First-principles data

At the DFT (r2SCAN) level, Te on Sb's site at the Sb core of the 30° Shockley partial in AlSb (F-43m) (Burgers vector 1/6⟨112⟩, line along ⟨110⟩, glide plane (111), core structure: glide set, with its core atoms paired along the line, one defect per 17.5 Å of line) shows a distance between Te and its closest neighboring atom at the core, charge -1 of 2.63 Å, a Löwdin charge on Te at the dislocation core in charge state -1 of -0.04 e, a separation between the most favourable binding site and the centre of the dislocation core in charge state -1 of 1.1 Å and an excess Voronoi cell volume in the defect-free core at its preferred segregation site (charge state -1) of 8.3 %.
According to optB88-vdW//rev-vdW-DF2, N loss from HCN* to form CH* and N* on the Si-terminated (112) facet of tetragonal-phase WSi2 already carrying 14.5 Si adatoms per nm² (A = 1.24 nm²) (remark: the same calculation in rev-vdW-DF2 missed its lab check on clean surfaces' barriers; the surface itself rearranges; the search may have missed a lower arrangement of the layer) has a reverse barrier referenced to the products adsorbed separately of 2.01 eV, an apparent activation energy relative to the gas-phase reactant of -1.58 eV and a change in apparent activation energy relative to the clean surface, both measured from the gas phase of -0.96 eV.
At the RPBE on r2SCAN+rVV10 geometries level, an Cr adatom on a free-standing 1H-MoS2 monolayer with a single top-side S vacancy, biaxially stretched by 4% (remark: the same calculation in r2SCAN+rVV10 missed its lab check) shows a binding energy at the most stable site, relative to the free atom (positive = bound) of 2.57 eV and a most favourable site energy, adatom on the perfect sheet taken as zero of -1.39 eV.
At the DFT (r2SCAN) level, interstitial N in PtAl2 (Fm-3m) (most stable site, N next to 4 Al, host Pt displaced off the lattice sites) shows a lowest of the three local vibrational mode energies of N (host atoms fixed) of 42 meV, a second-lowest of the three local vibrational mode energies of N (host atoms fixed) of 61 meV and a ħω_max of the three N modes (fixed host) of 61 meV.
According to rev-vdW-DF2, the band of the bend of OH bonded to Si (mixed with the Si-O stretch of OH bonded to Si; motion of the slab's own bonds; the lower in wavenumber of 2 such; one mode per cell) at the reacting site before the step O-MoCl4* + BEt3 → O-MoEtCl3* + BEt2Cl (earlier: MoCl5 binds at O-H and loses Cl as HCl) on OH-terminated α-cristobalite SiO2(101) with 4.9 single Si-OH groups per nm² (simulation cell of 1.6 nm²) (remark: not checked against measurements) has an IR band intensity per simulation cell (electric field along the surface normal) of 0.9 km/mol.
At the DFT-PBEsol level, Sn in the symmetric tilt Σ3(112)/[1-10] GB of fcc Ir (Γ = 1/0.72 atoms/nm²) (remark: only its sign in r2SCAN was checked against measurements) shows a solute-induced change in the work of separation per solute atom in the Rice-Wang model, solute staying where cleavage leaves it (negative = embrittling) of -2.33 eV.
At the HSE06 on r2SCAN geometries level, an H atom (neighbours Zn at 1.62 Å (which has 3 O), Zn at 1.85 Å (4 O); nearest O at 2.64 and 2.67 Å) at an O vacancy with one H 2.8 Å away (charge -1; as H on metal; the missing O was bonded to 3 Ga; the metals nearest to the vacant site are Ga at 1.5 Å, Ga at 1.6 Å, Ga at 2.5 Å, Zn at 3.3 Å and Zn at 3.7 Å) in amorphous Ga-Zn oxide (Ga:Zn = 1:2) (remark: such values missed their lab check, which had only other elements; a learned potential made the glass; metals trap two of the electrons, and in HSE06 such forms are almost never as stable as charge +1) shows a ²H NMR quadrupolar coupling parameter C_Q of 0.048 MHz and an EFG asymmetry parameter η of 0.64.
At the HISS level, La_{Zr} in m-ZrO2 (net magnetization 3 μB (q = +2), 2 μB (q = +1)) (remark: the same atoms are lower as another defect; the host also self-traps holes; from an extrapolated curve; such barriers missed their lab check, and real ones can be far lower) shows an Eb,p (classical, CC diagram, q = +1 before capture) of 0.06 eV and a Marcus activation energy for hole capture by the defect in charge state +1 of 0.06 eV.
At the hybrid DFT (HSE06) level, a Cl_{O}-Cl_{O} pair in sapphire (Al2O3) (charge +1, spin 1/2, about C1 symmetry, nucleus: O with 4 Al at 1.80 to 2.01 Å, 1.8 Å from the atom with the most spin) (remark: this charge is never the stable one) shows a ¹⁷O Fermi contact term of -58.3 MHz, a ¹⁷O anisotropic HFCC A_aniso (A∥ = A_iso + 2A_aniso) of -5.31 MHz, a site spin magnetisation (Voronoi-cell integration) of 0.038 electrons, a l = 0 projected spin population in the atom's PAW sphere of 0.006 electrons and an atomic p spin population ρp (PAW sphere) of 0.021 electrons.
At the hybrid DFT (HSE06) level, polar orthorhombic (Pca21) HfO2 with Mg on 3.12% of the cation sites and Ta on 6.25% of the cation sites (fully relaxed, single Hf29Ta2MgO64 SQS) (remark: not checked against measurements) shows a computed band gap Eg (counting any defect levels) of 5.39 eV.
At the DFT (r2SCAN) level, an O atom (bonded to 3 In and 1 Ga; 3.17 Å from the defect) at an O vacancy holding one H (charge +1; as H on metal; the missing O was bonded to 2 In and 2 Ga; nearest metals Ga at 1.6 Å, In at 2.2 Å, In at 2.3 Å, Ga at 2.6 Å and Ga at 3.6 Å) in a-InGaO (In:Ga = 1:1) (remark: such values missed their lab check; a learned potential made the glass) shows a ¹⁷O quadrupole coupling constant (C_Q) of 1.88 MHz and an EFG asymmetry parameter η of 0.86.
At the HSE06 on r2SCAN geometries level, an O atom (bonded to 4 Zn; 3.36 Å from the defect) at an O vacancy (charge +2; the missing O was bonded to 2 In and 2 Zn; nearest metals Zn at 2.4 Å, In at 2.5 Å, Zn at 2.7 Å, In at 2.8 Å and Zn at 2.9 Å) in a-InZnO (In:Zn = 1:1) (remark: such values missed their lab check; a learned potential made the glass) shows a ¹⁷O quadrupole coupling constant (C_Q) of 2.68 MHz.